Simulation summary

crystal & space group & system & method & remark & result \\
\hline
hydroxylated m-HfO2(-111) slab with 2.3 singly coordinated and 2.3 bridge-bonded OH groups per nm² of surface & - & Nb atom (bonded to 5 Cl, and to O of the surface) of intact adsorbed NbCl5, 0.76 nm⁻² coverage & r²SCAN+rVV10 & a bond of the surface opens & shortest bond length Nb-Cl 2.32 Å; longest bond length Nb-Cl 2.58 Å; bond length Nb-O (to the surface) 1.86 Å; height above the adsorbate-free surface's top heavy atom 1.3 Å \\
(101) surface of α-cristobalite SiO2 with 4.9 F/nm² & - & ligand transfer F* + GaCl3 → Cl* + GaFCl2, which hands Cl to a top Si atom (originally bonded to 3 O and 1 F), 1.63 nm^2 surface supercell & RPBE//r²SCAN+rVV10 & not checked against measurements & adsorption energy before reaction (negative if bound) 0.18 eV; reaction energy (from the separated reactants to the separated products) 0.85 eV; reaction energy (from the separated reactants to the adsorbed products, before desorption) 1.00 eV; desorption energy of the gaseous product -0.15 eV \\
Zr2Al2O7 with an amorphous structure & - & one Ne atom, at one cell's bottleneck, in a ring of 3 Al, 2 Zr and 5 O atoms, centred 1.2 Å from the nearest atom of the undisturbed glass, closest contact Ne to O 2.11 Å & rev-vdW-DF2 on r²SCAN+rVV10 geometries & not checked against measurements; a learned potential made the glass; bonds of the glass change; counted from a lower form of the glass & barrier to permeation (highest point of the easiest path through the glass, relative to the free gas) 3.10 eV; barrier to diffusion (highest point of the easiest path through the glass, relative to the lowest site) 2.68 eV \\
gas-phase oxidative addition Rh(C2H4)2(acac) + GeH4 → RhH(C2H4)2(GeH3)(acac), acac = pentane-2,4-dionate & - & acac: acetylacetonate & PW6B95-D3(BJ)//ωB97X-D3(BJ) & the same calculation in ωB97M-V missed its lab check on activation energies & activation enthalpy at 298 K (from separated reactants, singlet path) 39.0 kJ/mol \\
the reaction Ru(Me-amd)2(CO)2* → Ru(Me-amd)(CO)2* + Me-amd* on Ru(10-15) precovered with 17.7 Si per nm² & - & 1.69 nm² cell, Me-amd: N,N'-dimethylacetamidinate & harmonic transition-state theory on RPBE//rev-vdW-DF2 & the surface itself rearranges; the layer rearranges into a lower form than its reference; the layer is metastable; DFT didn't follow the whole path & log10 of the backward rate constant in s⁻¹ (300 °C, per site at unit coverages) -17.3 \\
monolayer of WS2 & - & one impact of a neutral 25 eV Ar atom, incident along the normal, on a line that passes 1.08 Å from S at the top and 1.12 Å from W 1.6 Å below the top, slab at 0 K, depths below the host's highest atom, negative above it & r²SCAN molecular dynamics & one trajectory, not a mean & gain in potential energy (at 1.2 fs) -0.02 eV; gain in potential energy (at 7.1 fs) 0.08 eV; gain in potential energy (at 13 fs) 0.93 eV; gain in potential energy (at 19.2 fs) 4.57 eV; gain in potential energy (at 26.5 fs) 10.82 eV; gain in potential energy (at 39.2 fs) 18.09 eV \\
the reaction BH3* + F* → BH2* + HF* on Mo(321) precovered with 10.8 F per nm² & - & 1.11 nm² cell & harmonic transition-state theory on rev-vdW-DF2 & this method missed its lab check on clean surfaces' barriers; the layer rearranges into a higher form than its reference, and a lower one may exist & log10 of the forward rate constant in s⁻¹ (200 °C, per site at unit coverages) 1.8; log10 of the forward rate constant in s⁻¹ (300 °C, per site at unit coverages) 3.9; log10 of the forward rate constant in s⁻¹ (400 °C, per site at unit coverages) 5.4 \\
orthorhombic CaSi & Cmcm & defect pair of carbon at an interstitial site and a calcium vacancy, in a hole beside the vacant site & r2SCAN & not checked against measurements & formation energy relative to that of another arrangement of the same pair -0.39 eV; formation energy relative to that of C's most stable site (extreme Ca-rich limit, where a native defect costs no energy) 3.77 eV; formation energy relative to that of C's most stable site (extreme Si-rich limit, where a native defect costs no energy) 0.34 eV; formation energy relative to that of C's most stable site (chemical potentials midway between their two extremes) 1.63 eV \\
O vacancy with added F near the interface of HfO2/SiO2 on Si(001) & - & 0.1 Å deep in a-SiO2 from interface 1 (top (001) surface of Si) & TASK & one site in one model; a metastable level in HSE06; the same calculation in HSE06 missed its lab check & transition level above valence band of Si (+1/0) 0.73 eV; transition level above valence band of Si (0/-1) 0.51 eV \\
otherwise H-passivated C(111) diamond surface & - & reaction B(CH3)3(g) → B(CH3)2* + CH3* (dissociative adsorption) at two neighbouring top atoms (bare C and bare C), periodic surface cell, 0.88 nm² & RPBE//r²SCAN+rVV10 & not checked against measurements; a structure isn't fully relaxed; its electronic state is in doubt & adsorption energy before reaction (negative if bound) 0.76 eV; reaction energy (from the separated reactants to the product) -0.76 eV \\
Si-I & - & defect pair of substitutional platinum and oxygen at an interstitial site, overall spin moment 0 μB when the defect charge is 0, 1 μB when it is -1 & DD-r²SCAN & - & mass-weighted displacement ΔQ between the charge states (0/-1) 1.53 amu^½ Å; largest displacement of an atom between the charge states (0/-1) 0.09 Å \\
amorphous mixed oxide of indium, gallium and zinc in the atomic proportions 10:1:1 & - & In atom (bonded to 5 O; 3.05 Å from the defect) at an O vacancy holding two H (charge 0; as two H on metals; the missing O was bonded to 3 In and 1 Ga; nearest metals Ga at 1.8 Å, In at 2.3 Å, In at 2.4 Å, In at 2.5 Å and In at 3.6 Å) & LAK on r²SCAN geometries & such values missed their lab check, which had only other elements; a learned potential made the glass; includes a lasting rearrangement of the glass & quadrupole coupling C_Q of ¹¹⁵In 187 MHz \\
the reaction Co(tmeda)Cl2* → CoCl2* + tmeda* on Co/Si-terminated CoSi(100) precovered with 20.5 Co per nm² & - & 1.56 nm² cell, tmeda: tetramethylethylenediamine & harmonic transition-state theory on rev-vdW-DF2 & this method missed its lab check on clean surfaces' barriers; only an estimate, as no saddle converged; may be too fast, as any rise to the separated fragments isn't counted & log10 of the reaction probability per collision from the gas (300 °C) 0.0 \\
clean (110) surface of tantalum & - & band of the symmetric Ta-C stretch of CH bonded to two C and two Ta (mixed with the skeletal bend at CH bonded to two C and two Ta; the higher in wavenumber of 2 such; one mode per cell) at the reacting site after the step RuCp2 → Ru(C5H5)* + C5H5*, supercell cross-section 1.2 nm² & r²SCAN+rVV10 & not checked against measurements; the product may have lower forms & infrared intensity (per cell, field normal to the surface) 0.3 km/mol \\
pristine (10-10) surface of wurtzite ZnO & - & ordered monolayer of the sulfonic acid C6H6O3S (R-SO3H → RSO3* + H*, R = phenyl, H* on a surface anion), molecules packed at 2.98 per nm², 1 to a cell & rev-vdW-DF2 & - & mean number of bonds to the surface 2 per molecule; mean bond length from the molecule's O to the surface's Zn 2.00 Å \\
h-BN & P63/mmc & Si on B's site, at the measured lattice, charge 0, spin 1/2, about C3v symmetry, nucleus: Si with 3 N at 1.69 Å, part of the defect and with the most spin & PBEsol on HSE06 geometries & - & net spin on the atom (in its Voronoi cell) 0.548 electrons \\